Simulation summary

We ran r2SCAN+rVV10 on initially bare Ru(0001), after adsorbing 11.9 I per nm² (0.76 nm² cell) (remark: a rebuilt layer, which a real surface needn't reach; from a provisional projection) and found that its average I-Ru ICOHP for added I bonded to 2 Ru (at least one of them more than 0.6 Å above the I) is -2.25 eV and its I–Ru bond order ⟨ICOBI⟩ for added I with 2-fold Ru coordination and at least one bonded Ru more than 0.6 Å above it is 0.44.